Relaxed structures from a DFT study of interstitial H at the Sb core of the 90° Shockley partial in GaSb (F-43m)

They can include metastable forms and reference structures, such as a clean host or a free molecule. Learned potentials proposed many of the starting structures, and made any amorphous part.

The defect in the dipole's cell (Ga288HSb288), relaxed in r2SCAN:
577
Lattice="21.2393 -21.3152 0.0118 23.7565 21.3152 -0.032 0 0 17.3492" pbc="T T T"
Sb 22.119 -18.207 0.011
Ga 24.595 -17.31 0.009
Sb 24.485 -14.653 0.005
Sb 16.973 -14.642 0.007
Ga 19.479 -13.752 0.009
Sb 11.886 -11.098 0.011
Sb 19.442 -11.089 0.005
Ga 21.95 -10.209 0.002
Sb 21.982 -7.549 0.003
Ga 24.489 -6.661 -0.001
Ga 31.92 -6.704 0.014
Ga 9.307 -6.62 0.012
Sb 31.971 -4.056 0.015
Sb 39.218 -4.12 -0.013
Sb 9.215 -3.954 0.014
Sb 24.605 -4.001 -0.002
Ga 4.15 -3.102 0.015
Ga 19.652 -3.111 -0.003
Ga 27.114 -3.106 -0.01
Sb 20.005 -0.463 -0.002
Ga 1.228 0.449 0.032
Sb 22.839 3.1 -0.003
Sb 38.382 3.059 0.042
Sb 15.516 3.23 -0.004
Ga 25.359 4.008 -0.003
Ga 40.864 4.013 0.003
Ga 17.993 4.053 -0.003
Sb 18.068 6.686 0.002
Sb 25.507 6.665 -0.009
Sb 33.097 6.671 -0.011
Ga 28.038 7.536 -0.021
Ga 35.645 7.519 -0.013
Ga 20.555 7.56 -0.007
Sb 20.579 10.207 -0.002
Sb 28.068 10.206 -0.009
Ga 15.611 11.043 0.022
Ga 23.067 11.104 -0.012
Ga 30.579 11.113 0.012
Sb 23.027 13.761 -0.012
Sb 30.554 13.78 -0.004
Ga 18.061 14.559 -0.013
Ga 25.52 14.653 -0.016
Sb 25.411 17.312 -0.021
Ga 20.409 18.177 -0.016
Sb 3.771 -0.446 0.095
Ga 8.598 0.43 0.075
Sb 15.585 13.679 0.066
Ga 34.474 -3.269 0.199
Ga 14.948 0.67 0.334
Sb 34.991 -0.7 0.732
Ga 12.658 0.659 1.335
Sb 37.636 -0.673 1.925
Sb 13.228 -3.863 2
Sb 11.875 3.15 2.02
Sb 28.187 -14.623 2.149
Sb 30.626 -11.102 2.142
Ga 13.174 -6.553 2.09
Ga 15.855 -3.049 2.138
Sb 31.132 -0.498 2.118
Sb 23.724 -0.448 2.147
Ga 26.275 0.457 2.09
Ga 42.517 0.467 2.145
Sb 26.628 3.103 2.147
Sb 34.173 3.088 2.106
Ga 7.031 4.054 2.118
Ga 14.287 4.143 2.129
Sb 36.883 6.54 2.148
Sb 29.301 6.635 2.149
Ga 9.417 7.586 2.095
Ga 24.125 18.191 2.147
Sb 18.402 -18.196 2.188
Ga 20.886 -17.294 2.186
Sb 20.75 -14.641 2.174
Ga 15.645 -13.807 2.174
Ga 23.242 -13.756 2.17
Sb 15.647 -11.114 2.165
Sb 23.2 -11.1 2.167
Ga 33.127 -10.289 2.157
Ga 10.625 -10.17 2.185
Ga 18.169 -10.213 2.175
Ga 25.689 -10.204 2.168
Sb 33.115 -7.664 2.164
Sb 25.716 -7.552 2.166
Sb 10.636 -7.469 2.174
Sb 18.21 -7.539 2.182
Ga 20.737 -6.662 2.173
Ga 28.211 -6.672 2.158
Sb 5.455 -3.963 2.194
Sb 20.863 -3.997 2.18
Sb 28.308 -4.016 2.158
Ga 38.007 -3.286 2.171
Ga 30.804 -3.151 2.185
Ga 23.39 -3.098 2.164
Ga 7.966 -3.023 2.226
Sb 16.408 -0.433 2.24
Ga 18.9 0.444 2.199
Ga 5.082 0.457 2.246
Sb 4.594 3.101 2.167
Sb 19.141 3.1 2.17
Ga 36.84 3.811 2.164
Ga 21.636 3.997 2.168
Ga 29.203 3.958 2.167
Sb 21.768 6.653 2.163
Sb 14.352 6.753 2.166
Ga 31.849 7.495 2.201
Ga 16.848 7.558 2.172
Ga 24.268 7.557 2.159
Sb 16.855 10.191 2.188
Sb 24.308 10.218 2.161
Sb 31.87 10.197 2.17
Ga 19.335 11.078 2.169
Ga 26.815 11.109 2.157
Sb 19.295 13.724 2.171
Sb 26.791 13.775 2.157
Ga 21.768 14.631 2.159
Ga 29.296 14.688 2.166
Sb 21.656 17.285 2.152
Sb 23.778 20.85 2.159
Ga 35.592 -6.824 2.279
Sb 35.563 -4.197 2.386
Sb 7.672 -0.359 2.411
Ga 33.562 0.532 2.607
Sb 12.667 -0.382 3.866
Ga 12.076 -2.978 4.221
Sb 41.224 -0.467 4.247
Ga 29.88 0.449 4.228
Ga 38.647 0.453 4.205
Ga 10.673 4.103 4.219
Sb 10.655 6.732 4.25
Sb 16.964 -14.657 4.337
Sb 24.479 -14.655 4.34
Ga 19.474 -13.766 4.339
Ga 26.958 -13.767 4.333
Sb 11.882 -11.115 4.347
Sb 19.443 -11.103 4.337
Sb 26.906 -11.121 4.332
Ga 29.389 -10.252 4.317
Ga 14.391 -10.166 4.323
Ga 21.951 -10.218 4.335
Sb 21.988 -7.558 4.334
Sb 29.383 -7.62 4.326
Sb 14.41 -7.47 4.298
Ga 31.884 -6.846 4.332
Ga 24.49 -6.659 4.331
Ga 16.955 -6.612 4.348
Sb 31.886 -4.23 4.33
Sb 24.611 -4.002 4.327
Ga 4.117 -3.114 4.349
Ga 19.619 -3.089 4.345
Ga 27.117 -3.107 4.322
Sb 27.39 -0.454 4.296
Ga 1.249 0.459 4.329
Sb 15.433 3.098 4.274
Sb 22.864 3.101 4.329
Sb 30.455 3.06 4.349
Sb 38.3 3.095 4.301
Sb 8.204 3.224 4.319
Ga 17.917 3.982 4.33
Ga 25.392 4.001 4.319
Ga 40.825 3.996 4.302
Sb 18.037 6.636 4.338
Sb 25.521 6.666 4.321
Ga 20.529 7.526 4.33
Ga 35.629 7.496 4.32
Ga 13.129 7.596 4.333
Ga 28.049 7.553 4.316
Sb 13.119 10.219 4.338
Sb 20.565 10.179 4.332
Sb 28.093 10.229 4.32
Ga 23.051 11.088 4.33
Ga 30.617 11.141 4.328
Sb 23.015 13.746 4.328
Sb 30.622 13.832 4.322
Ga 18.057 14.589 4.348
Ga 25.506 14.638 4.322
Sb 25.388 17.296 4.318
Ga 20.41 18.198 4.314
Sb 22.132 -18.203 4.353
Ga 24.606 -17.304 4.35
Ga 9.39 -6.504 4.352
Sb 39.219 -4.08 4.366
Sb 17.046 -3.939 4.358
Sb 9.413 -3.792 4.354
Sb 3.757 -0.455 4.351
Sb 19.987 -0.442 4.419
Ga 15.151 0.426 4.388
Ga 22.537 0.45 4.355
Ga 33.11 3.864 4.404
Sb 33.097 6.574 4.396
Ga 15.621 11.03 4.368
Sb 15.603 13.656 4.413
Ga 34.291 -3.268 4.542
Ga 8.787 0.658 4.682
Sb 33.798 -0.672 5.056
Ga 11.07 0.646 5.688
Sb 31.15 -0.665 6.26
Sb 37.663 -0.507 6.438
Ga 42.488 0.455 6.419
Sb 11.818 3.136 6.368
Ga 9.428 7.574 6.438
Sb 18.35 -18.207 6.511
Ga 20.849 -17.311 6.514
Sb 20.735 -14.653 6.513
Sb 28.187 -14.612 6.517
Ga 15.695 -13.752 6.505
Ga 23.231 -13.77 6.511
Sb 15.671 -11.078 6.489
Sb 23.187 -11.112 6.508
Sb 30.632 -11.104 6.483
Ga 33.12 -10.252 6.519
Ga 10.625 -10.176 6.516
Ga 18.191 -10.202 6.503
Ga 25.677 -10.221 6.498
Sb 25.698 -7.571 6.502
Sb 33.111 -7.625 6.528
Sb 10.635 -7.477 6.516
Sb 18.228 -7.537 6.498
Ga 20.752 -6.66 6.501
Ga 28.191 -6.71 6.497
Ga 13.169 -6.558 6.487
Sb 28.256 -4.066 6.5
Sb 5.43 -4 6.505
Sb 20.879 -4.002 6.497
Sb 13.216 -3.865 6.475
Ga 30.746 -3.266 6.478
Ga 37.961 -3.169 6.511
Ga 7.928 -3.051 6.503
Ga 23.407 -3.102 6.498
Ga 15.809 -3.011 6.55
Sb 23.756 -0.455 6.51
Ga 26.266 0.475 6.488
Sb 4.599 3.116 6.507
Sb 19.119 3.088 6.502
Sb 26.622 3.118 6.495
Ga 14.302 4.001 6.458
Ga 21.63 3.982 6.491
Ga 29.181 3.995 6.485
Ga 37.039 3.973 6.525
Ga 7.047 4.068 6.516
Sb 21.761 6.643 6.497
Sb 36.945 6.647 6.495
Sb 14.331 6.651 6.481
Sb 29.288 6.662 6.496
Ga 16.818 7.521 6.507
Ga 24.266 7.541 6.49
Ga 31.829 7.535 6.527
Sb 16.845 10.162 6.532
Sb 24.306 10.203 6.493
Sb 31.862 10.221 6.505
Ga 19.329 11.053 6.5
Ga 26.813 11.09 6.49
Sb 19.301 13.699 6.5
Sb 26.78 13.755 6.488
Ga 21.766 14.64 6.494
Ga 29.284 14.654 6.484
Sb 21.656 17.299 6.488
Ga 24.128 18.204 6.485
Sb 23.798 20.868 6.462
Ga 35.594 -6.787 6.583
Sb 7.337 -0.435 6.609
Ga 18.672 0.447 6.576
Ga 4.859 0.455 6.554
Sb 34.516 3.059 6.634
Sb 35.558 -4.155 6.657
Sb 16.07 -0.351 6.733
Ga 35.235 0.49 6.955
Sb 11.068 -0.414 8.199
Ga 11.716 -3.008 8.547
Sb 14.444 -7.519 8.634
Sb 27.556 -0.458 8.593
Sb 41.381 -0.468 8.626
Ga 38.898 0.442 8.555
Ga 30.145 0.453 8.552
Sb 30.486 3.093 8.627
Ga 10.688 4.084 8.555
Sb 10.647 6.712 8.605
Ga 13.133 7.552 8.645
Sb 22.122 -18.206 8.68
Ga 24.598 -17.309 8.681
Sb 24.486 -14.652 8.678
Sb 16.969 -14.643 8.68
Ga 19.477 -13.754 8.683
Ga 26.953 -13.719 8.673
Sb 11.881 -11.104 8.689
Sb 19.441 -11.09 8.679
Sb 26.92 -11.077 8.67
Ga 14.403 -10.199 8.663
Ga 21.949 -10.209 8.676
Ga 29.412 -10.208 8.651
Sb 29.429 -7.563 8.667
Sb 21.984 -7.547 8.677
Ga 24.491 -6.657 8.673
Ga 31.921 -6.697 8.689
Ga 9.308 -6.623 8.685
Ga 16.981 -6.65 8.67
Sb 39.206 -4.104 8.655
Sb 9.215 -3.956 8.688
Sb 17.103 -3.988 8.664
Sb 24.612 -3.996 8.673
Sb 31.97 -4.047 8.69
Ga 4.15 -3.1 8.686
Ga 19.653 -3.111 8.67
Ga 27.124 -3.098 8.667
Sb 20.008 -0.463 8.669
Ga 8.599 0.43 8.749
Ga 1.229 0.45 8.704
Ga 22.521 0.452 8.651
Sb 8.268 3.108 8.655
Sb 22.847 3.1 8.662
Sb 38.333 3.063 8.697
Sb 15.514 3.23 8.669
Ga 25.371 4.005 8.657
Ga 40.831 4.01 8.666
Ga 17.99 4.052 8.668
Sb 33.099 6.589 8.682
Sb 18.069 6.685 8.676
Sb 25.505 6.664 8.665
Ga 28.033 7.539 8.67
Ga 35.627 7.513 8.668
Ga 20.555 7.559 8.666
Sb 13.125 10.18 8.655
Sb 20.579 10.205 8.671
Sb 28.068 10.207 8.666
Ga 15.61 11.047 8.697
Ga 23.066 11.104 8.662
Ga 30.584 11.101 8.673
Sb 15.582 13.684 8.74
Sb 23.027 13.762 8.661
Sb 30.557 13.772 8.661
Ga 18.056 14.571 8.659
Ga 25.52 14.653 8.658
Sb 25.412 17.313 8.652
Ga 20.401 18.182 8.657
Sb 3.771 -0.445 8.768
Ga 33.109 3.884 8.788
Ga 34.462 -3.22 8.874
Ga 14.947 0.669 9.007
Sb 34.972 -0.635 9.405
Ga 12.658 0.659 10.009
Sb 37.625 -0.657 10.599
Sb 13.229 -3.862 10.673
Sb 11.875 3.15 10.695
Sb 18.399 -18.195 10.843
Ga 20.884 -17.294 10.85
Sb 20.75 -14.641 10.847
Sb 28.188 -14.622 10.824
Ga 15.649 -13.804 10.849
Ga 23.242 -13.756 10.844
Sb 15.649 -11.112 10.842
Sb 23.2 -11.1 10.841
Sb 30.627 -11.1 10.816
Ga 33.127 -10.288 10.831
Ga 25.689 -10.204 10.842
Sb 33.115 -7.662 10.837
Sb 25.716 -7.552 10.84
Sb 10.637 -7.466 10.849
Ga 20.737 -6.661 10.847
Ga 28.211 -6.672 10.833
Ga 13.174 -6.551 10.764
Sb 28.307 -4.016 10.836
Ga 37.999 -3.272 10.843
Ga 23.39 -3.098 10.837
Ga 15.856 -3.049 10.812
Sb 31.126 -0.497 10.801
Sb 23.724 -0.448 10.819
Ga 26.274 0.456 10.76
Ga 42.516 0.469 10.811
Sb 4.594 3.101 10.841
Sb 19.141 3.099 10.839
Sb 26.62 3.104 10.813
Ga 36.843 3.82 10.849
Ga 21.635 3.997 10.831
Ga 29.192 3.958 10.809
Ga 7.031 4.054 10.792
Ga 14.287 4.142 10.803
Sb 36.887 6.548 10.824
Sb 29.303 6.637 10.831
Sb 21.767 6.653 10.835
Sb 14.352 6.753 10.84
Ga 9.417 7.587 10.769
Ga 16.848 7.557 10.845
Ga 24.267 7.557 10.834
Sb 24.308 10.218 10.834
Sb 31.866 10.21 10.838
Ga 19.335 11.079 10.84
Ga 26.815 11.11 10.832
Sb 19.295 13.725 10.838
Sb 26.791 13.776 10.83
Ga 21.769 14.632 10.831
Ga 29.296 14.689 10.83
Sb 21.656 17.286 10.821
Ga 24.125 18.192 10.818
Sb 23.777 20.851 10.829
Ga 10.625 -10.166 10.861
Ga 18.171 -10.212 10.85
Sb 18.211 -7.538 10.856
Ga 35.588 -6.809 10.948
Sb 5.455 -3.962 10.862
Sb 20.863 -3.997 10.853
Ga 30.803 -3.151 10.863
Ga 7.966 -3.023 10.899
Sb 16.409 -0.433 10.912
Ga 18.9 0.443 10.87
Ga 5.082 0.457 10.92
Ga 31.849 7.514 10.853
Sb 16.855 10.191 10.86
Sb 35.554 -4.179 11.051
Sb 7.672 -0.359 11.084
Sb 34.174 3.145 11.14
Ga 33.544 0.544 11.318
Sb 12.668 -0.38 12.541
Ga 12.077 -2.976 12.895
Sb 41.234 -0.469 12.918
Ga 29.848 0.42 12.906
Ga 38.662 0.452 12.876
Sb 15.435 3.098 12.948
Ga 10.673 4.103 12.894
Sb 10.654 6.732 12.924
Sb 22.128 -18.204 13.021
Ga 24.603 -17.305 13.022
Sb 16.97 -14.654 13.012
Sb 24.478 -14.656 13.014
Ga 19.478 -13.764 13.014
Ga 26.957 -13.769 13.007
Sb 11.889 -11.102 13.024
Sb 19.445 -11.102 13.012
Sb 26.905 -11.123 13.006
Ga 29.388 -10.255 12.991
Ga 14.396 -10.156 12.999
Ga 21.952 -10.219 13.01
Sb 21.986 -7.56 13.009
Sb 29.381 -7.623 13.001
Sb 14.414 -7.463 12.972
Ga 31.882 -6.852 13.007
Ga 24.487 -6.663 13.006
Ga 16.958 -6.609 13.022
Ga 9.391 -6.499 13.026
Sb 31.884 -4.237 13.005
Sb 39.225 -4.087 13.027
Sb 24.602 -4.009 13.003
Sb 17.046 -3.936 13.032
Sb 9.413 -3.788 13.029
Ga 4.117 -3.116 13.021
Ga 19.618 -3.088 13.018
Ga 27.105 -3.12 13
Sb 3.757 -0.457 13.023
Sb 27.364 -0.47 12.973
Ga 22.534 0.45 13.026
Ga 1.248 0.458 13
Sb 30.35 3.029 13.016
Sb 22.851 3.101 12.995
Sb 38.345 3.096 12.963
Sb 8.203 3.225 12.994
Ga 17.921 3.981 13.003
Ga 25.371 4.004 12.98
Ga 40.857 4.001 12.969
Sb 18.038 6.636 13.012
Sb 25.521 6.668 12.995
Ga 20.529 7.526 13.003
Ga 35.644 7.514 12.994
Ga 13.129 7.596 13.007
Ga 28.052 7.551 13.001
Sb 13.119 10.219 13.012
Sb 20.565 10.179 13.004
Sb 28.093 10.23 12.994
Ga 15.62 11.031 13.038
Ga 23.052 11.087 13.004
Ga 30.607 11.163 12.992
Sb 23.015 13.745 13.001
Sb 30.618 13.848 12.99
Ga 18.059 14.584 13.015
Ga 25.507 14.638 12.996
Sb 25.388 17.296 12.99
Ga 20.414 18.196 12.986
Sb 19.985 -0.441 13.091
Ga 15.152 0.427 13.061
Sb 33.099 6.665 13.061
Sb 15.603 13.659 13.079
Ga 34.289 -3.277 13.218
Ga 8.787 0.657 13.356
Ga 32.847 4.028 13.569
Sb 33.804 -0.688 13.745
Ga 11.07 0.646 14.363
Sb 31.146 -0.672 14.932
Sb 11.82 3.136 15.042
Sb 37.718 -0.549 15.111
Ga 42.494 0.454 15.094
Ga 14.304 4.001 15.133
Ga 9.428 7.572 15.113
Sb 23.802 20.867 15.137
Sb 18.361 -18.207 15.187
Ga 20.856 -17.311 15.189
Sb 20.737 -14.653 15.188
Sb 28.186 -14.614 15.192
Ga 15.697 -13.752 15.18
Ga 23.232 -13.77 15.186
Sb 15.674 -11.078 15.163
Sb 23.187 -11.113 15.183
Sb 30.631 -11.106 15.158
Ga 33.119 -10.254 15.193
Ga 10.625 -10.163 15.19
Ga 18.192 -10.201 15.178
Ga 25.677 -10.222 15.173
Sb 25.697 -7.573 15.177
Sb 33.112 -7.629 15.202
Sb 10.638 -7.467 15.192
Sb 18.228 -7.537 15.173
Ga 20.75 -6.661 15.176
Ga 28.191 -6.713 15.172
Ga 13.172 -6.552 15.162
Sb 28.255 -4.071 15.175
Sb 5.429 -3.999 15.181
Sb 20.874 -4.003 15.172
Sb 13.218 -3.86 15.15
Ga 30.747 -3.272 15.153
Ga 37.984 -3.202 15.185
Ga 23.399 -3.105 15.173
Ga 7.927 -3.05 15.177
Ga 15.811 -3.008 15.224
Sb 23.742 -0.458 15.185
Ga 4.856 0.453 15.229
Ga 26.247 0.473 15.164
Sb 4.594 3.115 15.181
Sb 19.121 3.089 15.177
Sb 26.561 3.118 15.167
Ga 21.631 3.983 15.167
Ga 29.101 3.978 15.152
Ga 37.143 3.961 15.205
Ga 7.043 4.067 15.191
H 32.223 4.429 15.187
Sb 21.761 6.645 15.172
Sb 36.954 6.635 15.166
Sb 14.331 6.651 15.156
Sb 29.307 6.652 15.167
Ga 16.818 7.522 15.181
Ga 24.266 7.54 15.164
Ga 31.83 7.616 15.188
Sb 16.844 10.164 15.203
Sb 24.307 10.203 15.168
Sb 31.846 10.279 15.178
Ga 19.33 11.051 15.173
Ga 26.814 11.092 15.165
Sb 19.303 13.696 15.171
Sb 26.779 13.756 15.163
Ga 21.767 14.637 15.167
Ga 29.284 14.655 15.16
Sb 21.659 17.296 15.161
Ga 24.13 18.203 15.159
Ga 35.598 -6.798 15.254
Sb 35.571 -4.169 15.324
Sb 7.335 -0.434 15.284
Ga 18.673 0.448 15.251
Sb 34.705 2.933 15.283
Sb 16.071 -0.349 15.408
Ga 35.303 0.388 15.646
Sb 11.068 -0.413 16.874
Ga 32.877 4.038 16.904
Ga 11.717 -3.006 17.223
Ga 30.121 0.42 17.223
Ga 38.915 0.433 17.236
Ga 10.687 4.084 17.229
Ga 26.952 -13.72 17.348
Sb 26.918 -11.079 17.345
Ga 14.406 -10.194 17.336
Ga 29.411 -10.211 17.326
Sb 29.428 -7.567 17.341
Sb 14.446 -7.515 17.309
Ga 16.982 -6.648 17.345
Sb 17.103 -3.986 17.34
Sb 27.536 -0.469 17.266
Sb 41.396 -0.473 17.305
Ga 22.517 0.452 17.33
Sb 8.267 3.108 17.33
Sb 30.385 3.06 17.29
Sb 10.646 6.711 17.28
Ga 13.133 7.551 17.32
Sb 13.125 10.179 17.33
